DFT results

| Compound | Case | Theory | Remark | Arrhenius activation energy of the reaction from the adsorbed state (250 °C) [eV] | Log10 of the prefactor of the reaction from the adsorbed state in s⁻¹ (250 °C) | Log10 of the rate constant of the reaction from the adsorbed state in s⁻¹ (250 °C) | Log10 of the reverse rate constant in s⁻¹ (250 °C) | Log10 of the reaction probability per collision (250 °C) |
|---|---|---|---|---|---|---|---|---|
| bare Ru(0001) | reaction Hf(OtBu)4 → C16H35HfO4* + H* (by C-H scission; Hf(OtBu)4 = tetrakis(tert-butoxo)hafnium) at a full inhibitor layer of butanal (bound by butanal → C4H7O* + ½ H2; 3.8 per nm²), less one molecule per cell,, 1.57 nm² cell, gas at 10 Pa | transition-state theory on r2SCAN+rVV10 | not checked against measurements; with estimated vibrations | 0.71 | 11.4 | 4.5 | 5.8 | -5.2 |